| Formula | Symmetry | System | Theory | Carbon-13 contact hyperfine coupling [MHz] | Dipolar ¹³C hyperfine coupling constant T (A∥ = a_iso + 2T) [MHz] | Atomic spin population (Voronoi partitioning) [electrons] | s-orbital spin population in the atom's PAW sphere [electrons] | Np↑ − Np↓ in the atom's PAW sphere [electrons] |
|---|---|---|---|---|---|---|---|---|
| 4H-SiC | P63mc | Be on Si's site next to Sc on Si's site, 4H polytype, charge -2, spin 1/2, on the hexagonal site of Si and the quasi-cubic site of Si, about Cs symmetry, nucleus: C with 4 Si at 1.86 to 1.91 Å, 2.81 Å from the atom with the most spin, mean of 2 alike | DFT-HSE06 | 17.5 | 4.92 | 0.044 | 0.003 | 0.025 |
| cubic diamond (C) | - | B-Sn pair (B_C–Sn_C), charge 0, spin 1/2, about C3v symmetry, nucleus: C with 4 C at 1.52 to 1.55 Å, 2.21 Å from the atom with the most spin, mean of 3 alike | DFT-HSE06 | 36.9 | 5.34 | 0.043 | 0.006 | 0.024 |